Simulation summary

| Compound | Symmetry | Case | Theory | Remark | Result |
|---|---|---|---|---|---|
| monoclinic Ni2Co3Fe2(001) | C2/m | terminated by half a plane of Co over Fe | r²SCAN | - | moment within spheres of topmost atoms (Co) 2.04 μB; moment within spheres of topmost atoms (Fe) 3.17 μB; moment within spheres of topmost atoms (Ni) 0.81 μB |
| tetragonal Ga4V2Sc(100) | I4/mmm | terminated by 2 Ga over ScV2 | r²SCAN | - | moment within spheres of topmost atoms (V) 1.79 μB |
| tetragonal BiTi2(101) | I4/mmm | terminated by half a plane of Ti over Bi | r²SCAN | - | moment within spheres of topmost atoms (Ti) 0.75 μB |
| 4H-SrMnO3 | P63/mmc | (10-10) surface, ending in half a plane of Sr2O2 over 2 O | r2SCAN+U | - | moment within spheres of topmost atoms (Mn) 2.42 μB |
| UPd2Ga | Pnma | (110) surface, ending in PdGa over U | r²SCAN | - | moment within spheres of topmost atoms (U) 2.65 μB |
| rock-salt MnN(210) | - | terminated by half a plane of MnN over MnN | r²SCAN | - | moment within spheres of topmost atoms (Mn) 3.60 μB |
| hexagonal Co3TmB2(11-20) | P6/mmm | terminated by half a plane of Co over TmCoB2 | r²SCAN | 4f moments left out | moment within spheres of topmost atoms (Co) 1.67 μB |
| orthorhombic PtCo(101) | Pmma | terminated by Co over Pt | r²SCAN | - | moment within spheres of topmost atoms (Co) 2.21 μB; moment within spheres of topmost atoms (Pt) 0.44 μB |